DFT results

Σ3 [1$\bar{1}$0] asymmetric tilt grain boundary with (77$\bar{5}$)/($\bar{1}$ $\bar{1}$ 11) boundary planes in fcc Al
functional: r²SCAN
remark: not checked against measurements
work of separation from the relaxed surface energies of the pristine crystal: 1.60 J/m^2
bulk W$_{sep}$ on the GB planes: 2.10 J/m^2